Computed values

ωB97M-V//r2SCAN+rVV10 gives SiH₃(NiPr₂) on clean monoclinic HfO₂(1̄11) (coverage 0.76 per nm², reacted: split into SiC6H16N (on O) and H (on Hf), 1 Si-H bond opened) (remark: not checked against measurements; other products may be lower) an energy change on reactive adsorption of the gas-phase molecule (negative if exothermic) of -2.08 eV.
r2SCAN+rVV10 predicts that Ta(NMe2)5 adsorbed on bare β-Ga2O3(010) (coverage 0.73 per nm², reacted: split into TaC8H24N4 (on Ga and O) and C2H6N (on Ga), 1 Ta-N bond opened) (remark: not checked against measurements; the surface is metastable, as it has a lower form; other products may be lower) has an energy change on reactive adsorption of the gas-phase molecule (negative if exothermic) of -5.59 eV.
RPBE-D3//r2SCAN+rVV10 predicts that HCOOH on Si(100)-(2×1) with each dimer atom capped by a single Cl (coverage 0.85 per nm², reacted: 1 of its O on 1 Si, its C on 1 Si, inserted into a surface bond, and in the surface 1 Si-Si bond opened) (remark: not checked against measurements; other products may be lower) has an energy change on reactive adsorption of the gas-phase molecule (negative if exothermic) of 0.42 eV.
HSE06-D3//r2SCAN+rVV10 gives HCOOH adsorbed on amorphous SiO2 with 2.1 OSiMe3 and 2.1 OH per nm² (coverage 0.69 per nm², reacted: C2H5O2 (with CH3 from the surface, on Si)) (remark: not checked against measurements; one small patch, and a learned potential made the glass; the surface is metastable, as it has a lower form; other products may be lower) an energy change on reactive adsorption of the gas-phase molecule (negative if exothermic) of -1.28 eV.
HSE06-D3//r2SCAN+rVV10 gives Si(nPr)Cl3 adsorbed on amorphous Al2O3 with 7.2 OH per nm² (coverage 0.90 per nm², reacted: split into SiC3H7Cl2 (on O) and Cl (unbound), 1 Si-Cl bond opened) (remark: not checked against measurements; one small patch, and a learned potential made the glass; the surface is metastable, as it has a lower form; other products may be lower) an energy change on reactive adsorption of the gas-phase molecule (negative if exothermic) of -1.54 eV.